NbNi12Sn3 in P4/mmm | r²SCAN | optical reflectivity R at 450 nm 55 % | optical reflectivity R at 550 nm 59 % | optical reflectivity R at 633 nm 65 % | optical reflectivity R at 650 nm 66 %
Sr2Rh3CuZn4 in P-4m2, tetragonal | r²SCAN | optical reflectivity R at 450 nm 52 % | optical reflectivity R at 550 nm 57 % | optical reflectivity R at 633 nm 59 % | optical reflectivity R at 650 nm 59 %